(010)-oriented W₄Mo₂C₃ surface in Cm, 13.5 Å thick film | HSE06 | electron work function: 4.59 eV
(100)-oriented Ca₆Zn₅Sn surface in Immm, 7.7 Å thick film | GGA-PBEsol | E_surf: 0.76 J/m2